* Gd3Sc3TeO12 [R3]: PBEsol+U (remark: doubtful: it includes the strain energy of another functional's geometry) mixing enthalpy with respect to R-3 Gd6TeO12 and R-3 Sc6TeO12 23.39 meV atom⁻¹